First-principles data

## (112)-oriented Ge1 Hg2 Sb4 Si1 surface (I-4, tetragonal)
r²SCAN+rVV10 results
surface energy: 0.55 J/m^2

## rhombohedral BiAlO3 (R3c), (0001) surface
r²SCAN+rVV10 results
surface energy: 1.49 J/m^2

## (10-1)-oriented ordered Mg0.5Hg0.5F2 surface (P21/c, monoclinic)
DFT (r2SCAN) results
surface energy: 0.65 J/m^2

## (010)-oriented In1 La1 O4 Sr1 surface (Pca21, orthorhombic)
DFT (r2SCAN) results
surface energy: 0.89 J/m^2

## (001)-oriented Hf3 N1 Pt1 surface (Pnma, orthorhombic)
DFT (r2SCAN) results
remark: perhaps lowered by a distortion
surface energy: 2.29 J/m^2

## (110)-oriented Ag2 Al1 Ga1 S4 surface (I-4, tetragonal)
DFT (r2SCAN) results
surface energy: 0.52 J/m^2

## Ti6Rh7Al16 (Fm-3m), (331) surface
DFT (r2SCAN) results
surface energy: 1.95 J/m^2

## (001)-oriented Li5 Mo1 O5 surface (C2/m, monoclinic)
DFT (r2SCAN) results
surface energy: 0.77 J/m^2

## (001)-oriented O2 Pt1 Rb2 surface (Immm, orthorhombic)
DFT (r2SCAN) results
surface energy: 0.44 J/m^2

## (110)-oriented Mn3 Ru1 surface (Fm-3m, cubic)
DFT (r2SCAN) results
surface energy: 1.92 J/m^2

## (10-12)-oriented hafnium tin carbide MAX phase surface
DFT (r2SCAN) results
surface energy: 1.93 J/m^2

## (211)-oriented ordered InSb0.25As0.75 surface (P-43m, cubic)
r²SCAN+rVV10 results
surface energy: 0.80 J/m^2